Simulation summary

trigonal ZnMo2O5 (P3m1)
functional: DFT-r2SCAN
volume per atom: 11.0 Å^3/atom